Simulation summary

orthorhombic Hf-Ta compound HfTa3(010) slab (space group Cmmm), 7.1 Å film by PBEsol => E_surf 2.29 J/m2
B20 CoSi (space group P213), (001) surface, 6.6 Å film by PW91 (remark: doubtful: it includes the strain energy of another functional's geometry) => E_surf 1.79 J/m2
tetragonal TaNbC2 (tantalum niobium carbide) (space group P4/mmm), (110) surface, 4.4 Å film by PBEsol => E_surf 1.90 J/m2
Sc2AlN3 (space group Immm), (001) surface, 18.3 Å film by LAK (remark: doubtful: it includes the strain energy of another functional's geometry) => E_surf 2.82 J/m2
orthorhombic IrPtGe2 (iridium platinum germanide) (space group Pmc21), (010) surface, 12.5 Å film by PET-MAD-S 1.6 (machine-learned potential) => E_surf 1.80 J/m2
hexagonal rubidium graphite(10-10) slab (space group P6/mmm), 17.1 Å film by LDA => E_surf 3.03 J/m2
rock-salt scandium mononitride(001) slab, 15.8 Å film by LAK (remark: doubtful: it includes the strain energy of another functional's geometry) => E_surf 1.28 J/m2
C49 TiSi2 (space group Cmcm), (001) surface, 7.1 Å film by MACE-MPA-0 (machine-learned potential) => E_surf 1.89 J/m2
orthorhombic TaTiO4 (tantalum titanium oxide) (space group Cmmm), (010) surface, 13.6 Å film by PBE => E_surf 0.41 J/m2
tetragonal Sr-Al compound SrAl4(100) slab (space group I4/mmm), 6.7 Å film by MACE-MPA-0 (machine-learned potential) => E_surf 0.85 J/m2
orthorhombic Si3C(100) slab (space group Pmn21), 10.0 Å film by r²SCAN (remark: doubtful: it includes the strain energy of another functional's geometry) => E_surf 1.27 J/m2
orthorhombic PtPdSi2 (platinum palladium silicide) (space group Pmn21), (100) surface, 3.5 Å film by PET-MAD-S 1.6 (machine-learned potential) => E_surf 1.28 J/m2